[PBEsol] Mg in place of Al at the Σ = 5 (310) symmetric tilt grain boundary (tilt axis [001]) in θ-CuAl2, one solute per 0.91 nm² of boundary area (remark: not checked against measurements): energy change on moving the solute from a substitutional site in bulk CuAl2 to the most stable segregation site = -0.38 eV
[r2SCAN] Mn substituting for Al at the coincidence interface of Al-terminated θ-CuAl2(001) with Ta-terminated WC-type TaN(0001), substituting for Al 1.1 Å from the interface plane, one solute atom per 1.08 nm², matched at 3:15 surface cells, rotated by 15°, TaN strained by 0.1% and -3.7% (remark: not checked against measurements; an idealized interface, with no sites tried inside the TaN): energy of the segregated solute minus that of the solute on a substitutional site in bulk CuAl2 = -0.14 eV
[RPBE] Mn substituting for Al at the coincidence interface of Al-terminated θ-CuAl2(001) with Ti(0001), solute coverage 1 atom per 1.08 nm², 3:15 coincidence cell, 15° rotation, Ti strained 0.1% and -3.6% (remark: not checked against measurements; an idealized interface, with no sites tried inside the Ti; the partner has distorted; the interface was relaxed in a higher electronic state): energy change on moving the solute from a substitutional site in bulk CuAl2 to the most stable segregation site = -0.14 eV
[r2SCAN] Ru_Al at the Al-terminated θ-CuAl2(001)/O-terminated α-quartz SiO2(0001) coincidence interface, most compressed Al site, solute density 1/1.08 nm⁻², coincidence cell 3:5, twist 15°, ε(SiO2) = 3.5%, -0.4% (remark: not checked against measurements; an idealized interface, with no sites tried inside the SiO2; the partner has distorted; a lower, rearranged form isn't counted; may depend strongly on the coverage): energy of the segregated solute minus that of the solute on a substitutional site in bulk CuAl2 = -0.72 eV